amorphous Zr–Si–O (19.3 at.% Zr, 14 at.% Si and 66.7 at.% O)
functional: r²SCAN with HSE06's shift
remark: a learned potential made the glass
calculated E$_{Tauc}$: 5.402 eV
refractive index at 633 nm: 1.898

amorphous Ta–Hf–Nb–O (17.2 at.% Ta, 7.1 at.% Hf, 5.3 at.% Nb and 70.4 at.% O)
functional: r²SCAN with HSE06's shift
remark: a learned potential made the glass
calculated E$_{Tauc}$: 4.639 eV
refractive index at 633 nm: 2.103